Simulation summary

low-density amorphous InGaZnO4 (4.75 g/cm³), O atom (bonded to 3 In and 1 Zn; to 3 In without the defect; 2.59 Å from the defect) at an O vacancy holding one H (charge -1; as H on metal; the missing O was bonded to 2 In and 1 Ga; nearest metals Ga at 1.8 Å, In at 2.2 Å, Zn at 2.7 Å, Ga at 3.0 Å and In at 3.2 Å) by r2SCAN (remark: not checked against measurements; a learned potential made the glass; it may ionize in a larger cell; metals trap two of the electrons, and in HSE06 such forms are almost never as stable as charge +1; without the cell's charged background, about 0.2 eV higher per unit of positive charge; with the core hole its sign may differ) => initial-state O 1s core-level binding energy shift relative to the O average in the defect-free film 0.03 eV, initial-state O 1s core-level shift (CLS) from the same atom's binding energy in the pristine structure 0.23 eV